* interstitial O in amorphous In-Ga-Zn oxide (In:Ga:Zn = 1:3:2), at a site where it rests at charge 0 as a peroxide ion, with O bonded to Ga at 1.88 Å, Zn at 2.05 Å, and O bonded to Zn at 2.13 Å, In at 2.21 Å: r2SCAN (remark: a learned potential made the glass; not checked against measurements, and a related check on crystals missed; one site in one model; includes a lasting rearrangement of the glass) ε(2-/0) − E$_v$ 0.72 eV
* isolated W adatom on Mo(110) whose top layer contains Mn at a fraction of 1/4: r2SCAN+rVV10 (remark: this method missed its lab check on metal adatoms; the added element's arrangement is assumed) energy of adsorption from the free atom (negative for stable adsorption) -6.160 eV